Computed values

formula	symmetry	theory	remark	energy of mixing from Rb2GeClBr3 and Rb2GeClI3 in the Immm structure [meV/atom]
Rb2GeClIBr2	No. 71	vdW-DF2	doubtful: the cell and its end members may not have kept one structure	34.36